Simulation summary

- orthorhombic AuHgCuLa [No. 38], (1,1) superlattice: HISS density of states within about 0.4 eV of the Fermi level 0.480 states/eV per atom
- rhombohedral Zn3CuTi2 [No. 166]: OFR2 magnetic moment 0.42 μB/atom
- rhombohedral GaInSe3 [No. 160]: TASK theoretical band gap 1.46 eV
- orthorhombic VNbZr2C2N2 [No. 25], (1,1) superlattice: DFT-LDA (remark: doubtful: it includes the strain energy of another functional's geometry) formation energy -1.17 eV/atom
- rhombohedral BiCs2SbS4 [No. 160], (2,2) superlattice: DFT (PBEsol) electron effective mass 0.25 m_e
- tetragonal Ca6SiGeO2 [No. 123], (2,2) superlattice: AM05 volume 20.5 Å³/atom
- tetragonal AuCuRb2C4 [No. 123], (1,1) superlattice: PBEsol+D3 electron effective mass 0.42 m_e
- hexagonal CuNiSrSi [No. 186]: hybrid DFT (HSE06) theoretical band gap 0.00 eV
- HfZrN [P2/m]: DFT (r2SCAN) volume 15.9 Å³/atom
- CaCdP [C2/m]: HSE12 onset of strong absorption (10 per μm) 2.563 eV, reflectance at 589 nm 31.97 %, refractive index at 589 nm 3.602, extinction coefficient at 589 nm 0.001, refractive index at 193 nm 1.101, extinction coefficient at 193 nm 1.881
- Ni2AsSe2, sheet: DFT (r2SCAN) (remark: doubtful: it includes the strain energy of another functional's geometry) formation energy -0.31 eV/atom
- cubic Cr4TaHf [No. 216]: MACE-MPA-0 (machine-learned potential) bulk modulus 204 GPa